Compound; Space group; Case; Theory; Remark; Result
BaSrLa₂Co₄O₁₀; #139; -; PBEsol+DMFT; -; "maximum long-time d-shell magnetic moment in the paramagnetic phase 2.965 μ_B; maximum short-time (τ = 0) d-shell moment 3.048 μ_B"
AgAlO₂; #33; silver-site niobium, site fraction 1/8; PBEsol+DMFT; -; "maximum long-time d-shell magnetic moment in the paramagnetic phase 2.620 μ_B; maximum short-time (τ = 0) d-shell moment 2.791 μ_B"
Cr₂NbMoN₄; #156; nitrogen-site carbon (next to 3 Cr and 3 Nb), site fraction 1/16; PBEsol+DMFT; -; "maximum long-time d-shell magnetic moment in the paramagnetic phase 0.783 μ_B; maximum short-time (τ = 0) d-shell moment 2.062 μ_B"
Cu₂Cr₃SbS₈; #166; neutral antisite sulfur on the copper sublattice, supercell of 28 atoms; PBEsol+DMFT; -; "maximum long-time d-shell magnetic moment in the paramagnetic phase 3.056 μ_B; maximum short-time (τ = 0) d-shell moment 3.303 μ_B"
YNiO₃; #167; neutral yttrium vacancy, supercell of 40 atoms; PBEsol+DMFT; -; "maximum long-time d-shell magnetic moment in the paramagnetic phase 0.662 μ_B; maximum short-time (τ = 0) d-shell moment 1.382 μ_B"
MnP-type PdGe; -; -; PBEsol+DMFT; -; "maximum long-time d-shell magnetic moment in the paramagnetic phase 0.018 μ_B; maximum short-time (τ = 0) d-shell moment 0.779 μ_B; quasiparticle mass renormalization 1.015"
Bi₂CuO₄; #130; bismuth-site platinum, site fraction 1/8; PBEsol+DMFT; not the ground state; "maximum long-time d-shell magnetic moment in the paramagnetic phase 0.832 μ_B; maximum short-time (τ = 0) d-shell moment 0.947 μ_B"
Cr2S3Se; P3m1; -; PBEsol+DMFT; -; "maximum long-time d-shell magnetic moment in the paramagnetic phase 0.087 μ_B; maximum short-time (τ = 0) d-shell moment 1.953 μ_B"
NbIr; #123; -; PBEsol+DMFT; -; "maximum long-time d-shell magnetic moment in the paramagnetic phase 0.081 μ_B; maximum short-time (τ = 0) d-shell moment 1.714 μ_B; quasiparticle mass renormalization 1.074"
Ti3O4; I4/mmm; N substituting for O (4-fold site), 1 in 20; PBEsol+DMFT; -; "maximum long-time d-shell magnetic moment in the paramagnetic phase 0.145 μ_B; maximum short-time (τ = 0) d-shell moment 1.414 μ_B"
CsVSe₂; #15; (001)-oriented surface, t_film = 5.3 Å; PBEsol+DMFT; -; "maximum long-time d-shell magnetic moment in the paramagnetic phase 2.088 μ_B; maximum short-time (τ = 0) d-shell moment 2.505 μ_B"
perovskite YTiO3; Pnma; Si substituting for O (4-fold site), 1 in 24; PBEsol+DMFT; -; "maximum long-time d-shell magnetic moment in the paramagnetic phase 0.899 μ_B; maximum short-time (τ = 0) d-shell moment 1.368 μ_B"
Ba₆Ni₅O₁₅; #155; nickel-site magnesium (site 3 of 3), site fraction 1/5; PBEsol+DMFT; -; "maximum long-time d-shell magnetic moment in the paramagnetic phase 0.046 μ_B; maximum short-time (τ = 0) d-shell moment 1.203 μ_B"
Y₂TiNbSi₂; #115; neutral silicon vacancy, supercell of 24 atoms; PBEsol+DMFT; -; "maximum long-time d-shell magnetic moment in the paramagnetic phase 0.227 μ_B; maximum short-time (τ = 0) d-shell moment 1.773 μ_B"
CsCuBr₃; #139; neutral bromine vacancy (site 1 of 2), supercell of 30 atoms; PBEsol+DMFT; -; "maximum long-time d-shell magnetic moment in the paramagnetic phase 0.041 μ_B; maximum short-time (τ = 0) d-shell moment 0.395 μ_B"
CoAg2Cu; R3m; -; PBEsol+DMFT; -; "maximum long-time d-shell magnetic moment in the paramagnetic phase 1.575 μ_B; maximum short-time (τ = 0) d-shell moment 1.854 μ_B; quasiparticle mass renormalization 5.996"
RuRhCoAl; #156; (11-20)-oriented surface, t_film = 5.4 Å; PBEsol+DMFT; -; "maximum long-time d-shell magnetic moment in the paramagnetic phase 1.628 μ_B; maximum short-time (τ = 0) d-shell moment 1.927 μ_B; quasiparticle mass renormalization 3.155"
LaCoRhPt₃; #74; -; PBEsol+DMFT; not the ground state; "maximum long-time d-shell magnetic moment in the paramagnetic phase 1.218 μ_B; maximum short-time (τ = 0) d-shell moment 1.776 μ_B; quasiparticle mass renormalization 2.186"
Cr8Co; I4/mmm; (110) surface, 11.9 Å film; PBEsol+DMFT; -; "maximum long-time d-shell magnetic moment in the paramagnetic phase 1.218 μ_B; maximum short-time (τ = 0) d-shell moment 2.468 μ_B; quasiparticle mass renormalization 2.017"
ScRh₂Pt; #123; rhodium-site silver, 12.5% Ag doping; PBEsol+DMFT; -; "maximum long-time d-shell magnetic moment in the paramagnetic phase 0.148 μ_B; maximum short-time (τ = 0) d-shell moment 1.241 μ_B"
LaNi₂BiSb; #129; (100)-oriented surface, t_film = 4.5 Å; PBEsol+DMFT; -; "maximum long-time d-shell magnetic moment in the paramagnetic phase 0.095 μ_B; maximum short-time (τ = 0) d-shell moment 0.993 μ_B; quasiparticle mass renormalization 1.287"
MnCo2Ge; Fm-3m; As substituting for Mn, 12.5% As; PBEsol+DMFT; -; "maximum long-time d-shell magnetic moment in the paramagnetic phase 3.450 μ_B; maximum short-time (τ = 0) d-shell moment 3.619 μ_B"
alpha-NiMoO₄; #12; molybdenum-site niobium (site 2 of 2), 12.5% Nb doping; PBEsol+DMFT; -; "maximum long-time d-shell magnetic moment in the paramagnetic phase 1.826 μ_B; maximum short-time (τ = 0) d-shell moment 1.884 μ_B"
rock-salt NbC; #225; niobium-site manganese, site fraction 1/16; PBEsol+DMFT; -; "maximum long-time d-shell magnetic moment in the paramagnetic phase 2.634 μ_B; maximum short-time (τ = 0) d-shell moment 3.047 μ_B"
Mn6Si3Ge; R3m; -; PBEsol+DMFT; -; "maximum long-time d-shell magnetic moment in the paramagnetic phase 1.877 μ_B; maximum short-time (τ = 0) d-shell moment 2.613 μ_B"
Ru₂Co₃; #156; -; PBEsol+DMFT; -; "maximum long-time d-shell magnetic moment in the paramagnetic phase 0.838 μ_B; maximum short-time (τ = 0) d-shell moment 1.650 μ_B"
CaTi2WO8; C2/m; (010) surface, 9.6 Å film; PBEsol+DMFT; -; "maximum long-time d-shell magnetic moment in the paramagnetic phase 0.000 μ_B; maximum short-time (τ = 0) d-shell moment 1.181 μ_B"
CoPt₃Cu₃Ni; #5; -; PBEsol+DMFT; -; "maximum long-time d-shell magnetic moment in the paramagnetic phase 1.658 μ_B; maximum short-time (τ = 0) d-shell moment 1.892 μ_B"
FeB; #141; -; PBEsol+DMFT; -; "maximum long-time d-shell magnetic moment in the paramagnetic phase 0.856 μ_B; maximum short-time (τ = 0) d-shell moment 1.865 μ_B; quasiparticle mass renormalization 2.469"
Li₂AgMnCl₆; #1; -; PBEsol+DMFT; -; "maximum long-time d-shell magnetic moment in the paramagnetic phase 4.183 μ_B; maximum short-time (τ = 0) d-shell moment 4.267 μ_B"
rock-salt ScS; Fm-3m; Cr substituting for Sc, 1 in 16; PBEsol+DMFT; -; "maximum long-time d-shell magnetic moment in the paramagnetic phase 4.602 μ_B; maximum short-time (τ = 0) d-shell moment 4.648 μ_B"
Nb₂FeB₂; #127; neutral boron self-interstitial, supercell of 30 atoms; PBEsol+DMFT; -; "maximum long-time d-shell magnetic moment in the paramagnetic phase 1.636 μ_B; maximum short-time (τ = 0) d-shell moment 2.179 μ_B"